Simulation summary

Calculations on Hg3O2(BF4)I2 (P2_1/c) with HSE06 hybrid DFT yield a theoretical Eg of 1.1 eV. Calculations on pyrochlore WO3 with GW (G0W0@r²SCAN) yield a theoretical Eg of 3.9 eV. As measured, WO3 (P21/c) has a band gap of 2.7 eV. With GW (G0W0@r²SCAN), we obtain for BaY2Te4 (Pnma) (start: r²SCAN) a theoretical Eg of 2.0 eV. With G0W0 with spin-orbit coupling, we obtain for SbBr3Cl6 (P-1) a theoretical Eg of 3.5 eV. With r2SCAN meta-GGA, we obtain for InMoF6 (R-3) a theoretical Eg of 2.0 eV. With HSE06 hybrid DFT, we obtain for Be(SCN)2 (P3m1) a theoretical Eg of 0.7 eV. With r²SCAN+rVV10, we obtain for TeS5 (C2) a theoretical Eg of 1.6 eV. Calculations on Al6WO12 (R-3) with HSE06 hybrid DFT yield a theoretical Eg of 4.3 eV. With HSE06 hybrid DFT, we obtain for CaBe3O4 (P-62c) a theoretical Eg of 5.5 eV. Calculations on MoRh8 (C2/m) with r2SCAN meta-GGA yield a theoretical Eg of 0.0 eV. Calculations on BiZn2Mn2GaTe4 (Imm2) with HSE06 hybrid DFT yield a theoretical Eg of 1.6 eV. With rev-vdW-DF2, we obtain for NiGaS2 (P-3m1) a theoretical Eg of 0.0 eV. Calculations on Ba8CeSnIr4O24 (R-3m) with HSE06 hybrid DFT yield a theoretical Eg of 2.1 eV. With r²SCAN+rVV10, we obtain for SrY2ZnO5 (P21/m) a theoretical Eg of 3.7 eV. With r2SCAN meta-GGA, we obtain for BeNiCr2O5 (Pbam) a theoretical Eg of 2.3 eV. Calculations on CoFeO3 (R-3) with HSE06 hybrid DFT yield a theoretical Eg of 3.3 eV.